Computed values

hydroxylated (101) surface of α-cristobalite SiO<sub>2</sub>, 4.9 OH nm⁻², all single silanols, reaction O-SbI2* + H2O → O-SbI(OH)* + HI (co-reactant's ligand exchange; following O-H* + SbI3 → O-SbI2* + HI; the grafted Sb is bonded to one O of the surface), 1.63 nm² slab cell by transition-state theory on rev-vdW-DF2//r2SCAN+rVV10 (remark: r2SCAN+rVV10 missed its lab check on barriers; a lower path may exist; the products lie above the transition state) -> log10 of the reaction rate per free site in s⁻¹ from the gas at 1 Torr and 100 °C -2.8, log10 of the reaction rate per free site in s⁻¹ from the gas at 1 Torr and 200 °C -2.0, log10 of the reaction rate per free site in s⁻¹ from the gas at 1 Torr and 300 °C -1.4, log10 of the reaction rate per free site in s⁻¹ from the gas at 1 Torr and 400 °C -1.0, log10(k/s⁻¹) from the adsorbed state at 100 °C -0.3, log10(k/s⁻¹) from the adsorbed state at 200 °C 2.2
reaction Ru(cymene)(tmm)* → Ru(cyclo[C(C(CH3)2)CHCHC(CH3)CHCH])(tmm)* + H* on Ru(0001) precovered with 7.5 CO per nm², 1.59 nm² cell, cymene: p-cymene, tmm: trimethylenemethane by harmonic transition-state theory on optB88-vdW//rev-vdW-DF2 (remark: the same calculation in rev-vdW-DF2 missed its lab check on clean surfaces' barriers; the barrier may be far too high, as the path may not begin at the reactant's lowest pose; may be too fast, as any rise to the separated fragments isn't counted) -> 200 °C forward rate constant, log10(k/s⁻¹) 2.1, 300 °C forward rate constant, log10(k/s⁻¹) 3.9, 400 °C forward rate constant, log10(k/s⁻¹) 5.2
Mo in place of Ti at the (113) twin boundary in C54-phase TiSi<sub>2</sub>, 1.4 solutes/nm², a < b < c setting by DFT-PBEsol (remark: not checked against measurements; the solute's site lies off the boundary plane) -> most-stable-site segregation energy, bulk TiSi<sub>2</sub> same-site reference, negative when bound 0.00 eV
O vacancy decorated with 2 H atoms in the interfacial region of SiO<sub>2</sub> on the polar faces of GaN, 1.4 Å into amorphous SiO<sub>2</sub> from interface 2 (N face, (000-1), of GaN) by HISS (remark: one site in one model; a metastable level in HSE06; the passivant doesn't stay bonded at the defect; the defect moves or rebonds away from this site; includes a wider rearrangement of the stack; the same calculation in HSE06 missed its lab check) -> E<sub>t</sub> − E<sub>v</sub> (+3/+2), GaN 1.34 eV